NiSi₂(110) (Fm3̄m) on a TiN(100) (Fm3̄m) substrate by r²SCAN+rVV10 → separation work 1.48 J m⁻², shortest interatomic distance across the interface 2.69 Å, contact potential 1.86 eV
Cr(100) (Im3̄m) on a LaRh(010) (Cmcm) substrate, coincidence cell 2 by r²SCAN+rVV10 → separation work 2.42 J m⁻², shortest interatomic distance across the interface 2.65 Å, contact potential 0.900 eV
Fm-3m CoSi2(111) on Pnma TlAgTe(001) by r²SCAN+rVV10 (remark: this method failed a lab check: work of separation) → separation work 1.28 J m⁻²
InSb(110) (F4̄3m) on a ZnWO₄(111) (P2/c) substrate by r²SCAN+rVV10 → separation work 0.395 J m⁻², shortest interatomic distance across the interface 2.17 Å, interfacial dipole shift -0.810 eV
SrO(100) (Fm3̄m) on a Sr₃SiO(010) (Pnma) substrate by r²SCAN+rVV10 → separation work 0.863 J m⁻², shortest interatomic distance across the interface 2.37 Å, interfacial dipole shift -0.838 eV
AlInP₂(001) (P4̄m2) [zincblende (100)] on a LaOCl(001) (P4/nmm) substrate by r²SCAN+rVV10 → separation work 0.587 J m⁻², shortest interatomic distance across the interface 2.83 Å, interfacial dipole shift -0.107 eV
Ga₂Se₃(010) (Cc) on a BaF₂(110) (Fm3̄m) substrate, coincidence cell 2 by r²SCAN+rVV10 → separation work 0.499 J m⁻², shortest interatomic distance across the interface 1.82 Å, interfacial dipole shift 1.39 eV
P63/mmc Cr2AlC(0001) on Fm-3m Rh(111), fit 2 by r²SCAN+rVV10 → separation work 5.62 J m⁻², shortest interatomic distance across the interface 2.25 Å, contact potential -0.471 eV
SrPd₅(101̄0) (P6/mmm) on a CaSe(100) (Fm3̄m) substrate by r²SCAN+rVV10 (remark: this method failed a lab check: work of separation) → separation work 1.32 J m⁻²
RbLuS₂(0001) (R3̄m) on a TiS₂(0001) (P3̄m1) substrate by r²SCAN+rVV10 → separation work 0.546 J m⁻², shortest interatomic distance across the interface 3.23 Å, interfacial dipole shift -4.48 eV
CoB(001) (Pnma) on a HfMo₂(111) (Fd3̄m) substrate by r²SCAN+rVV10 → separation work 5.81 J m⁻², shortest interatomic distance across the interface 2.28 Å, contact potential 1.42 eV
Ba₂ZrO₄(001) (I4/mmm) on a WSe₂(0001) (P6₃/mmc) substrate by r²SCAN+rVV10 → separation work 0.406 J m⁻², shortest interatomic distance across the interface 3.49 Å, interfacial dipole shift -0.549 eV
film of TiAl(101) on anti-rutile-type Ti₂N(101) by r²SCAN+rVV10 → ideal work of separation (W_sep) 3.14 J m⁻², adhesion work (no more than twice the surface energy of the metal) 3.14 J m⁻², Young contact angle θ_Y 57.8 °, interfacial separation 1.99 Å
In₂Si₂O₇(010) (C2/m) on an AgGaSe₂(110) (I4̄2d) substrate, coincidence cell 2 by r²SCAN+rVV10 → separation work 1.09 J m⁻², shortest interatomic distance across the interface 1.82 Å, interfacial dipole shift -0.793 eV
HfS₂(0001) (P3̄m1) on a MoTe₂(0001) (P6₃/mmc) substrate, coincidence cell 2 by r²SCAN+rVV10 → separation work 0.293 J m⁻², shortest interatomic distance across the interface 3.57 Å, interfacial dipole shift 0.549 eV
film of Rh(001) on HfO₂(101) (tetragonal zirconia type) by r²SCAN+rVV10 (remark: this method failed a lab check: a work of adhesion's change between two substrates) → ideal work of separation (W_sep) 1.64 J m⁻², adhesion work (no more than twice the surface energy of the metal) 1.64 J m⁻², Young contact angle θ_Y 118 °
MgPd(110) (Pm3̄m) on a BiOF(001) (P4/nmm) substrate by r²SCAN+rVV10 (remark: this method failed a lab check: work of separation) → separation work 0.817 J m⁻²
LaOF(001) (P4/nmm) on an IrP₃(100) (Im3̄) substrate by r²SCAN+rVV10 → separation work 0.560 J m⁻², shortest interatomic distance across the interface 1.73 Å, interfacial dipole shift 0.327 eV
two-layer TaNi₂Se₃ by r²SCAN+rVV10 (remark: this method failed a lab check: work of separation) → interfacial work of separation 0.346 J m⁻²
Im-3m Mo(110) on Cmcm Gd3NbO7(100) by r²SCAN+rVV10 (remark: this method failed a lab check: work of separation) → separation work 1.53 J m⁻²
P6/mmm ZrB2(10-11) on R-3m Bi4Te3(10-11) by r²SCAN+rVV10 (remark: this method failed a lab check: work of separation) → separation work 1.67 J m⁻²
Fd-3m LiGa(110) on Pbcn AlTaO4(010) by r²SCAN+rVV10 (remark: this method failed a lab check: work of separation) → separation work 1.05 J m⁻²
SiS₂(110) (Ibam) on a Ge(110) (Fd3̄m) substrate, coincidence cell 3 by r²SCAN+rVV10 → separation work 0.294 J m⁻², shortest interatomic distance across the interface 3.41 Å, interfacial dipole shift -0.276 eV
Ba₃As₁₄(010) (P2₁/c) on a CuGaSe₂(110) (I4̄2d) substrate by r²SCAN+rVV10 → separation work 0.548 J m⁻², shortest interatomic distance across the interface 2.36 Å, interfacial dipole shift -0.515 eV